First-principles data

[transition-state theory on optB88-vdW//r2SCAN+rVV10] (101)-oriented α-cristobalite SiO₂ capped with 4.9 NH₂ per nm² of surface, reaction N-H* + HfCl4 → N-HfCl3* + HCl, surface cell area 1.63 nm², p = 10 Pa (remark: r2SCAN+rVV10 missed its lab check on sticking probabilities; the slab has a lower form; the surface is metastable, as it has a lower form): base-10 logarithm of the per-site net rate in s⁻¹ at 150 °C, assuming no competing reactions = -1.2, base-10 logarithm of the per-site net rate in s⁻¹ at 250 °C, assuming no competing reactions = 1.2, base-10 logarithm of the per-site net rate in s⁻¹ at 350 °C, assuming no competing reactions = 2.0, base-10 logarithm of the per-site net rate in s⁻¹ at 450 °C, assuming no competing reactions = 1.5